Ir(111) (clean surface), surface Ir atom (bonded to 9 Ir, and to Cl of the adsorbate; 0.1 Å above the adsorbate-free surface's top heavy atom; one of 2 alike) beside intact adsorbed MoOCl4, coverage 0.98 per nm²
functional: PBEsol ΔSCF on r2SCAN+rVV10 geometries
remark: its lab check passed, but had no case like this; partly dissociated, with a bond stretched by over 18%; at best metastable, as a reacted form is lower
core-level Ir 4f7/2 binding energy (from the Fermi level, calibrated to one measured line): 60.62 eV
core-level Ir 4f7/2 binding-energy shift (relative to the substrate's own line): -0.18 eV

gaseous (1,3-cyclohexadiene)(methylcyclopentadienyl)iridium (Ir(MeCp)(chd)), Ir atom (bonded to 9 C), isolated molecule
functional: HSE06 ΔSCF on r2SCAN+rVV10 geometries
remark: its lab check passed, but lacked some of these elements; its calibration, in a metal, may not carry over; less sure for a transition metal in a compound
core-level Ir 4f7/2 binding energy (from the vacuum level, calibrated to one measured line): 66.33 eV

gaseous tris(acetylacetonato)iridium (Ir(acac)3), Ir atom (bonded to 6 O), isolated molecule
functional: r2SCAN ΔSCF on r2SCAN+rVV10 geometries
remark: its lab check passed, but lacked some of these elements; its calibration, in a metal, may not carry over; less sure for a transition metal in a compound
core-level Ir 4f7/2 binding energy (from the vacuum level, calibrated to one measured line): 67.27 eV

bare (110) face of IrO2
functional: PBEsol ΔSCF on r2SCAN+rVV10 geometries
remark: its lab check passed, but had no case like this; the thin slab distorts; its calibration, in a metal, may not carry over
core-level Ir 4f7/2 binding energy (interior line, in the bulk, from the Fermi level, calibrated to one measured line): 61.87 eV

(101) face of alpha-cristobalite SiO2 carrying 4.9 hydroxyls per square nanometre as single silanols, Ir atom (in C8H12Ir; bonded to 4 C, and to 2 O of the surface) of the adsorbed product of the step O-H* + Ir(EtCp)(cod) → O-Ir(cod)* + EtCpH (cod = 1,5-cyclooctadiene), coverage 0.61 per nm²
functional: PBEsol ΔSCF on r2SCAN+rVV10 geometries
remark: its lab check passed, but had no case like this; its calibration, in a metal, may not carry over; the product may have lower forms; less sure for a transition metal in a compound
core-level Ir 4f7/2 binding energy (from the vacuum level of the adsorbate-free surface, calibrated to one measured line): 66.61 eV